Simulation summary

[r²SCAN] Mg₂VRh₅B₂ in P4/mbm: number of 3d electrons per vanadium atom in filled states = 3.7, EF-referenced center of mass of the occupied V 3d partial DOS = -2.48 eV, number of 4d electrons per rhodium atom in filled states = 8.4, EF-referenced center of mass of the occupied Rh 4d partial DOS = -3.22 eV, number of 2p electrons per boron atom in filled states = 2.5, EF-referenced center of mass of the occupied B 2p partial DOS = -4.81 eV
[r2SCAN with spin–orbit coupling] V₂MoIn in P4/mmm: m_orb(V) for M ∥ c = -0.023 μB, m_orb(Mo) for M ∥ c = -0.004 μB, V orbital moment for magnetization along the a axis = -0.024 μB, Mo orbital moment for magnetization along the a axis = -0.005 μB